Computed values

Calculations on monoclinic AlBiO₃ (space group C2/m, monoclinic) ((001) in-plane biaxial strain of +2%) with DFT (PBEsol) yield a median of the optical transition energies of 6.152 eV, an elastic strain energy of 4.731 meV atom⁻¹ and a direction-averaged in-plane stress σip (positive for tension) of 3.416 GPa.
With DFT (r2SCAN), we obtain for tetragonal WO3 (space group P4/ncc) (-0.75% uniaxial strain along [001]) a median of the optical transition energies of 5.094 eV, an elastic strain energy of 0.521 meV atom⁻¹ and a tension-positive uniaxial stress of -1.379 GPa.